Computed values

N12 predicts that a silver dopant on a lithium site in LiBa2RuO6 [Fm-3m, No. 225] (1 in every 4 substituted) has a density of states within about 0.4 eV of the Fermi level of 0.567 states/eV per atom, a spin polarisation near the Fermi level of 34.27 %, a net spin moment of the cell of 4.503 μB and a largest spin moment on one atom of 0.657 μB. RS-DDH predicts that an antimony dopant on a selenium site in ordered Cd0.5Zn0.5S0.75Se0.25 [P2, No. 3] (1 in every 4 substituted) (remark: doubtful) has a calculated widest gap near the Fermi level of 0.871 eV. GGA-PBEsol predicts that the (100) surface of WAgCu [I4mm] (10.9 Å film) has a surface energy of 2.10 J/m². mBEEF predicts that the AgP3O8 (1 1 0) surface [C2/m, No. 12] (slab thickness = 12.3 Å) has a calculated band gap of 2.97 eV. r2SCAN meta-GGA predicts that LaZnRhGe2 [I-4m2] has a density of states within about 0.4 eV of the Fermi level of 0.506 states/eV per atom. PET-OMAD-S (machine-learned potential) predicts that a neutral indium-site vacancy (6-fold site) in La2Zn2In3 [P21/m, No. 11] (supercell size: 28 atoms, reference: pure elements) has a formation energy of 1.51 eV. PBEsol+SOC gives a (101) film of MoSi2 (about 12 Å thick, with Al for the outermost Si) a density of states within about 0.2 eV of the Fermi level of 0.760 states/eV per atom. SG4 gives a neutral platinum antisite on the nickel site (next to 1 Ge and 5 Si) in PtNi5GeSi5 [Pm, No. 6] (24-atom supercell) a density of states within about 0.4 eV of the Fermi level of 0.272 states/eV per atom. MS-PBEl predicts that the KP (1 0 0) surface [P212121, No. 19] (slab thickness = 12.0 Å) has an electron affinity of 2.25 eV. HSE06 hybrid DFT gives the (10-10) surface of Sc2Pt3Sn [P-3m1] (8.0 Å film) a calculated band gap of 0.00 eV. GGA-PBEsol predicts that Mo substituting for Zr (site 2 of 2) in Hf4Zr3N8 [C2/m] (1 in 6) has a density of states within about 0.4 eV of the Fermi level of 0.260 states/eV per atom. DFT-LDA gives the BaFe2Se4 (1 0 0) surface [I4/m, No. 87] (slab thickness = 11.5 Å) a net magnetic moment of 0.61 μB per atom.